formula  space group  case  functional  remark  result
wurtzite Al0.75Sc0.25N with Si on 12.5% of the cation sites and compensating vacancies on 4.17% of the cation sites  -  stress-free, one quasi-random Al28Sc12Si6N48 cell  r2SCAN+rVV10  -  density ρ 3.343 g/cm^3; effective frequency of polar phonons polarised perpendicular to c 613 cm^-1; effective polar-mode frequency along the c-axis 473 cm^-1
melt-quenched amorphous InGaZnO₄ (quench rate 3 K/ps)  -  O atom (bonded to 1 In and 2 Ga; 2.68 Å from the defect) at interstitial H (charge -1; as H on metal; nearest metals In at 1.8 Å, Ga at 1.9 Å, Ga at 2.5 Å, Ga at 2.8 Å and In at 3.8 Å)  r²SCAN  such values missed their lab check; a learned potential made the glass; usually not the lowest form at this charge; includes a lasting rearrangement of the glass  ¹⁷O C_Q 5.27 MHz; quadrupolar asymmetry parameter ηQ 0.74
Y3Ru  Pnma  r2SCAN structure, axes c < a < b  r²SCAN  -  vF (Fermi-surface average) 2.50 ×10⁵ m/s
amorphous In-Ga-Zn-O (In:Ga:Zn = 5:1:3)  -  In atom (bonded to 5 O at 2.04 to 2.20 Å), defect-free, melt-quenched sample 4  r2SCAN with semicore states  such values missed their lab check, which had only other elements; a learned potential made the glass  ¹¹⁵In quadrupole coupling C_Q (eQV_zz/h) 460 MHz
wurtzite GaN  -  palladium incorporated on the gallium sublattice, total magnetic moment 3 μB for q = 0 and 2 μB for q = -1  DD-r2SCAN  -  configuration-coordinate difference ΔQ between the q = 0 and q = -1 equilibrium geometries 1.28 amu^½ Å; maximum displacement of any atom between the q = 0 and q = -1 geometries 0.17 Å
freestanding anatase (I41/amd) TiO₂ (112) slab with 6 cation layers  -  H₂O coverage of 3 per 29 Å² on each side  one-shot HSE06 on r2SCAN+rVV10 orbitals and geometries  this method missed its lab check; some molecules are loosely bound and turn easily; sensitive to the arrangement of H; the k-mesh can miss a band edge  ionisation potential from the bulk valence band maximum averaged over the two faces 7.76 eV
bare Mo(110) surface  -  P atom (bonded to 4 Mo of the surface) of reacted PH3 (split into P (on Mo) and 3 × H (on Mo)), surface concentration Γ = 0.89 nm⁻²  RPBE ΔSCF on r2SCAN+rVV10 geometries  not checked against measurements; other products may be lower  P 2p3/2 CLS relative to P coordinated to 3 H in an isolated PH₃ molecule, with the pre-adsorption surface work function added -4.50 eV
free-standing HfO₂ slab (parent phase: tetragonal P42/nmc, orientation: (001), cation layers: 6)  -  each surface loses 1 O per 25 Å² cell and gains 2 Cl per O lost, hkl referred to a 3.6 × 3.6 × 5.2 Å cell  r2SCAN on r2SCAN+rVV10 geometries  not checked against measurements; the film left that phase as it relaxed, and what it became depends on the search  excess energy normalised to surface area, averaged over both sides, taking the crystal and free HCl and H₂O at 0 K as zero 0.757 J m⁻²; total energy referenced to the monoclinic (P21/c) bulk crystal and isolated HCl and H₂O at T = 0 K 347.7 meV per cation; oxygen-to-chlorine substitution energy of the bare film per O replaced by 2 Cl (reactant HCl, byproduct H₂O, negative if favorable) -1.156 eV; absolute electrostatic potential energy difference between the vacuum regions on either side of the slab 1.11 eV
antipolar orthorhombic Pbca ZrO₂ with a zinc cation fraction of 6.25% and a compensating oxygen-vacancy concentration of 3.12% of O sites  -  unstressed, disorder represented by a single Zr₃₀Zn₂O₆₂ quasirandom cell  r2SCAN+rVV10  not checked against measurements  energy difference from the polar Pca2_1 phase, E − E(Pca2_1) -8.5 meV per formula unit
pristine Cu(111)  -  reaction [C5H4N]* + MoO2Cl2 → Cl* + [C5H4N]MoO2Cl* at a full inhibitor layer of pyridine (bound by pyridine → C5H4N* + ½ H2; 4.7 per nm²), cell footprint 1.48 nm²  r2SCAN+rVV10  not checked against measurements; from a constrained structure, not a true saddle  ETS relative to the separated reactants 0.29 eV
BaF2  Fm-3m  cleavage on the (211) plane, fluorite-type structure  r²SCAN  this method missed its lab check; leaves out plastic flow and lattice trapping  Griffith K_Ic for the least tough crack-front direction 0.283 MPa m^0.5; Griffith fracture toughness K_Ic (max. over crack front orientations) 0.284 MPa m^0.5
splitting of a free SiF₄(NH₃) molecule into neutral SiF₃(NH₃) and F fragments  -  -  B2GP-PLYP-D3(BJ)//ωB97X-D3(BJ)  not checked against measurements  D_0 6.81 eV
clean TiN(100) slab versus an a-Si₃N₄ slab with mixed termination (4.3 NH₂ + 4.3 NH per nm²)  -  initial uptake of bis(ethylcyclopentadienyl)ruthenium after the inhibitor CF3COOH (100 Pa; a full layer wherever it stays), precursor pressure at the surface 10 Pa  transition-state theory on r2SCAN+rVV10 (no better than guessing on published processes)  this method missed its lab check on sticking probabilities; first steps on ideal surfaces, not a film's selectivity; one patch of a glass that a learned potential made; the slab has a lower form; this approach missed its lab check on selectivity; uptake on Si3N4 may be too high; uptake on TiN(100) may be too low  log10(rate on TiN(100) / rate on Si₃N₄) at 150 °C -1.8; log10(rate on TiN(100) / rate on Si₃N₄) at 250 °C -1.4; log10(rate on TiN(100) / rate on Si₃N₄) at 350 °C -1.0
TaI* + NH₃* formation from Ta(NH₃)I* on the (101̄1) plane of ε-TaN with a terminating N layer  -  -  harmonic transition-state theory on r2SCAN+rVV10//rev-vdW-DF2  the same calculation in rev-vdW-DF2 missed its lab check on barriers  200 °C forward rate constant, log10(k/s⁻¹) 5.2; 300 °C forward rate constant, log10(k/s⁻¹) 6.4; 400 °C forward rate constant, log10(k/s⁻¹) 7.2; log10 of the reverse rate constant in s⁻¹ at 300 °C, per site at unit coverages 4.1
gas-phase dissociation RuCp → Ru + Cp  -  -  B2GP-PLYP-D3(BJ)//ωB97X-D3(BJ)  not checked against measurements; an atom's spin-orbit lowering may be too small  D_0 3.43 eV
adlayer of MoCp on Si-terminated hexagonal MoSi2(10-11)  -  1.78 nm² of surface per periodic cell  optB88-vdW//rev-vdW-DF2  not checked against measurements; the surface itself rearranges  mean formation energy per adsorbate at 3.4 per nm², against Mo(s), CH₄(g) and H₂(g) 4.44 eV; mean formation energy per adsorbate at 4.5 per nm², against Mo(s), CH₄(g) and H₂(g) 5.11 eV